Calculated properties

At the r2SCAN with HSE06 band edges level, Ni_Zr in Zr₃La₄O₁₂ [P1, no. 1] (site 1a: 0.84 0.7 0.46) shows a transition level above valence band (+4/+3) of 0.59 eV.
At the HSE06 level, Mg_Al in Al₂CS [I4̄2d, no. 122] shows a transition level above valence band (+1/0) of 0.35 eV and a transition level below conduction band (+1/0) of 2.17 eV.
According to HSE06, N_S in SnZnCu₂SeS₃ [P1, no. 1] (site 1a: 0.11 0.65 0.74) (remark: further charges may be stable) has a transition level above valence band (0/-1) of 0.30 eV and a transition level below conduction band (0/-1) of 0.86 eV.
At the DD-RSH-CAM level, interstitial H in MgB2C2 [Cmce] shows a transition level above valence band (+1/-1) of 1.31 eV and a transition level below conduction band (+1/-1) of 0.67 eV.
At the HSE06 level, V_In in In₄As₃P [Pmm2, no. 25] (site 1a: 0 0 0) shows a transition level above valence band (+3/+1) of 0.17 eV, a transition level below conduction band (+3/+1) of 0.46 eV, a transition level above valence band (+1/0) of 0.64 eV and a transition level below conduction band (+1/0) of 0.00 eV.
According to HSE06, Y_Si in diamond cubic elemental silicon has a transition level above valence band (+1/0) of 0.34 eV, a transition level below conduction band (+1/0) of 0.81 eV, a transition level above valence band (0/-1) of 0.52 eV and a transition level below conduction band (0/-1) of 0.63 eV.
At the r2SCAN+rVV10 with HSE06 band edges level, N_S in rock-salt strontium monosulfide shows a transition level above valence band (+3/+2) of 0.27 eV and a transition level below conduction band (+3/+2) of 3.18 eV.
According to r2SCAN with HSE06 band edges, Mn_Hf in Hf₃SiO₈ [I4̄2m, no. 121] (Wyckoff position 4d (0, 0.5, 0.25)) has a transition level above valence band (+2/+1) of 0.54 eV, a transition level below conduction band (+2/+1) of 5.77 eV, a transition level above valence band (+1/0) of 0.85 eV, a transition level below conduction band (+1/0) of 5.47 eV, a transition level above valence band (0/-1) of 2.34 eV and a transition level below conduction band (0/-1) of 3.97 eV.
At the r2SCAN with HSE06 band edges level, Nb_Zr in Zr₃SiO₈ [I4̄2m, no. 121] (Wyckoff position 4d (0, 0.5, 0.25)) shows a transition level above valence band (+1/0) of 4.06 eV, a transition level below conduction band (+1/0) of 1.59 eV and a transition level below conduction band (0/-1) of 1.08 eV.
According to PBE0, an Y_Ge-P_Ge pair in alpha-quartz germanium(IV) oxide (remark: the host may rearrange around P_Ge–Y_Ge(-2); at or just beyond a band edge in HSE06) has a transition level above valence band (0/-2) of 5.97 eV and a transition level below conduction band (0/-2) of 0.33 eV.
At the r2SCAN with HSE06 band edges level, Y on Ba's site in Ba2NH [R-3m] (remark: further charges may be stable) shows a transition level above valence band (+1/0) of 1.98 eV.
At the r2SCAN with HSE06 band edges level, V_Ti in layered perovskite distrontium titanate shows a transition level above valence band (+1/0) of 1.10 eV.
At the r2SCAN with HSE06 band edges level, W on Zn's site in ZnWO3F2 [Cmcm] (remark: further charges may be stable) shows a transition level above valence band (+4/+3) of 2.98 eV, a transition level below conduction band (+4/+3) of 2.06 eV, a transition level above valence band (+3/+2) of 3.62 eV, a transition level below conduction band (+3/+2) of 1.42 eV, a transition level above valence band (+2/+1) of 3.86 eV and a transition level below conduction band (+2/+1) of 1.18 eV.
According to DD-RSH-CAM, V_Te in HgCu₂SiTe₃S [Cm, no. 8] (site 2a: 0.64 0 0.19) (remark: further charges may be stable) has a transition level above valence band (+2/0) of 0.03 eV, a transition level below conduction band (+2/0) of 0.93 eV, a transition level above valence band (0/-1) of 0.66 eV and a transition level below conduction band (0/-1) of 0.30 eV.
At the DD-RSH-CAM level, V_P in Cu₄SiP₈ [I4₁/a, no. 88] (16f site, fractional coordinates 0.15, 0.48, 0.1) shows a transition level above valence band (-1/-2) of 1.32 eV, a transition level below conduction band (-1/-2) of 0.46 eV, a transition level above valence band (-2/-3) of 1.56 eV and a transition level below conduction band (-2/-3) of 0.22 eV.
At the DD-RSH-CAM level, Snᵢ in α-stannous sulfide shows a transition level above valence band (+4/+3) of 0.13 eV, a transition level below conduction band (+4/+3) of 0.95 eV, a transition level above valence band (+3/+2) of 0.15 eV, a transition level below conduction band (+3/+2) of 0.93 eV, a transition level above valence band (+2/0) of 0.74 eV and a transition level below conduction band (+2/0) of 0.35 eV.
According to HSE06, V_W in W₃Te₂Se₄ [P6̄m2, no. 187] (site 1a: 0 0 0) has a transition level above valence band (+1/0) of 0.39 eV, a transition level below conduction band (+1/0) of 0.70 eV, a transition level above valence band (0/-1) of 0.78 eV, a transition level below conduction band (0/-1) of 0.31 eV, a transition level above valence band (-1/-2) of 0.99 eV and a transition level below conduction band (-1/-2) of 0.10 eV.
According to r2SCAN with HSE06 band edges, Kᵢ in ferroelectric orthorhombic hafnium(IV) oxide (remark: further charges may be stable) has a transition level above valence band (+1/0) of 4.57 eV and a transition level below conduction band (+1/0) of 1.51 eV.
According to r2SCAN with HSE06 band edges, Wᵢ in bixbyite scandium sesquioxide (remark: further charges may be stable) has a transition level above valence band (+6/+5) of 1.61 eV, a transition level below conduction band (+6/+5) of 4.08 eV, a transition level above valence band (+5/+4) of 2.00 eV, a transition level below conduction band (+5/+4) of 3.70 eV, a transition level above valence band (+4/+3) of 2.38 eV and a transition level below conduction band (+4/+3) of 3.31 eV.
At the HSE06 level, Fe_C in 4H-carborundum [P6₃mc, no. 186] (site 2a: 0 0 0.19) (remark: further charges may be stable) shows a transition level above valence band (+2/+1) of 1.16 eV and a transition level below conduction band (+2/+1) of 1.98 eV.
At the r2SCAN with HSE06 band edges level, Co_Ca in CaSeO₄ (calcium selenate) [I4₁/a, no. 88] (remark: further charges may be stable) shows a transition level above valence band (+3/+1) of 0.23 eV.
At the DD-RSH-CAM level, interstitial H in chalcopyrite CuInS2 [I-42d] (remark: further charges may be stable) shows a transition level above valence band (+1/-1) of 1.48 eV and a transition level below conduction band (+1/-1) of 0.16 eV.
According to r2SCAN, a F_O-F_O pair in zircon-type ZrSiO₄ (remark: the host may rearrange around F_O–F_O(-1)) has a transition level above valence band (-1/-2) of 5.28 eV.
According to HSE06, Tiᵢ in ZB gallium monoarsenide (remark: further charges may be stable) has a transition level above valence band (+2/+1) of 0.56 eV and a transition level below conduction band (+2/+1) of 0.79 eV.
At the DD-RSH-CAM level, Li on Ba's site in LiBaAs [P-6m2] (remark: further charges may be stable) shows a transition level above valence band (+3/-1) of 0.12 eV and a transition level below conduction band (+3/-1) of 1.22 eV.
According to DD-RSH-CAM, Hᵢ in HfCu₂Se₃ [C2/m, no. 12] has a transition level above valence band (+1/-1) of 1.12 eV and a transition level below conduction band (+1/-1) of 0.34 eV.
According to HSE06, Agᵢ in amorphous La–Al–O (20 at.% La, 20 at.% Al and 60 at.% O) (⟨…⟩ over sites) (remark: this method failed its lab check; a learned potential made the glass) has a transition level above valence band (+3/+1) of 0.98 eV and a transition level below conduction band (+3/+1) of 4.29 eV.
According to r2SCAN with HSE06 band edges, Sn_Si in alpha-quartz silicon(IV) oxide has a transition level above valence band (+1/0) of 0.89 eV and a transition level below conduction band (+1/0) of 6.88 eV.
According to DD-RSH-CAM, v_O in VTaO₅ [P2₁/c, no. 14] (4e site (0.01, 0.52, 0.26)) (remark: further charges may be stable) has a transition level above valence band (+2/+1) of 3.19 eV and a transition level below conduction band (+2/+1) of 1.94 eV.
At the r2SCAN with HSE06 band edges level, Alᵢ in Al₃GaAs₄ [P4̄3m, no. 215] (remark: further charges may be stable) shows a transition level above valence band (+3/+1) of 0.45 eV and a transition level below conduction band (+3/+1) of 1.45 eV.
According to r2SCAN+rVV10 with HSE06 band edges, Sb_Al in AlGaSb₂ [P4̄m2, no. 115] (remark: further charges may be stable) has a transition level above valence band (+2/+1) of 0.38 eV, a transition level below conduction band (+2/+1) of 0.72 eV, a transition level above valence band (+1/0) of 0.93 eV and a transition level below conduction band (+1/0) of 0.16 eV.
At the DD-RSH-CAM level, S vacancy in NdCuS2 [P21/c] (site 4e at 0.41 0.12 0.72) (remark: 4f levels left out) shows a transition level above valence band (+2/0) of 1.20 eV and a transition level below conduction band (+2/0) of 1.13 eV.